HSE06 on r2SCAN geometries gives a Ga atom (bonded to 4 O and 1 H; to 4 O without the defect; 1.68 Å from the defect) at interstitial H (charge -1; as H on metal; nearest metals Zn at 1.7 Å, Ga at 1.7 Å, Ga at 3.1 Å, In at 3.4 Å and In at 3.4 Å) in InGaZnO4 (amorphous) (remark: such values missed their lab check; a learned potential made the glass; usually not the lowest form at this charge; includes a lasting rearrangement of the glass; the sign means little, as η is near 1) a quadrupole interaction constant C_Q of the ⁷¹Ga nucleus of 20.8 MHz.